Within hybrid DFT (HSE06), Ta substituting for Hf (site 2 of 2) in Hf2ZrTi3N6 [P3m1] (1 in 8) (remark: doubtful: the average over energy may be far from the value at the Fermi level itself, and can even change the other way) is found to have a DOS within ~0.4 eV of E$_{F}$ of 0.241 states/eV per atom.